Within HSE06, Al2BiSbO8 (space group Cmmm) is found to have a lowest optical phonon at the zone centre (negative if imaginary) of 109.0 cm⁻¹.

orthorhombic HfVGa (space group Imma, no. 74) was studied in LDA, where its density of states within about 0.2 eV of the Fermi level equals 0.951 states/eV per atom.

Within GW (G0W0 from r²SCAN), tetragonal Al₃P₂Sb (space group I4̄m2, no. 119) is found to have a calculated smallest direct gap of 2.005 eV.

TaTiCo (space group Ima2) was studied in PBEsol, where its density of states within about 0.4 eV of the Fermi level equals 1.193 states/eV per atom, its highest zone-centre vibration of the computed cell equals 298.6 cm⁻¹ and its energy of mixing from Ta2Co and Ti2Co in the I4/mcm structure equals 14.16 meV/atom.

tetragonal YIn₂Al (space group P4/mmm, no. 123) was studied in r²SCAN, where its energy of formation equals -0.46 eV per atom.

orthorhombic CrSi₂ (space group Fddd, no. 70) was studied in PBEsol+DMFT, where its largest lasting moment of a d shell in the paramagnet equals 0.028 μB and its largest instantaneous moment of a d shell equals 1.818 μB.

Within PBEsol, NbNi2 (space group Immm) (remark: without LO-TO splitting) is found to have a top optical phonon of 244 cm⁻¹.

Cd4SSeTe2 (space group I-42m) was studied in MACE-MPA-0 (machine-learned potential), where its volume equals 32.1 Å³ per atom.

rhombohedral Ga₃BP₄ (space group R3m, no. 160) was studied in mTASK, where its calculated band gap equals 1.50 eV.

Within PBEsol, trigonal Cs₂Mg₂Si₂O₇ (space group P3̄1m, no. 162) is found to have an energy of formation of -2.49 eV per atom.

monoclinic AgPbCl₃ (space group Pm, no. 6) was studied in PBEsol, where its volume equals 31.9 Å³ per atom.

Pb3SiO8 (space group R-3) was studied in LAK (remark: doubtful: it includes the strain energy of another functional's geometry), where its energy of formation equals -1.30 eV per atom.